Computed values

A free-standing 2D crystal of SnSSe (P6₃mc, No. 186) (4-layer slab) was studied in r2SCAN+D3(BJ) (remark: doubtful), where its ionization potential equals 6.67 eV.
Within HSE06, the (010) surface of Sn2Ge3Se4Te (Cm) (6.1 Å film) is found to have an ionization potential of 5.05 eV.
Within HISS+SOC, the (110) surface of InGaNAs (Pmc21) (6.6 Å film) is found to have an ionization potential of 5.87 eV.
The (112̄0) facet of Ca₂AuO₂Br (R3̄m, No. 166) (slab thickness = 3.8 Å) was studied in MGGAC, where its ionization potential equals 4.68 eV.